Computed values

Q: What does MACE-MPA-0 (machine-learned potential) give for orthorhombic Mo3Nb2Ti [Cmm2] (+1.2% biaxial strain in the (100) plane)?
A: The total energy per atom referenced to zero strain is 5.323 meV/atom and the ⟨σ∥⟩ (tension positive) is 4.171 GPa.

Task: estimate the DFT-r2SCAN result for zinc-blende ZnSe [F-43m] (+4.5% uniaxial strain along [110], other dimensions held).
Answer: total energy per atom referenced to zero strain 14.80 meV/atom and longitudinal stress in uniaxial tension (+) or compression (−) 4.630 GPa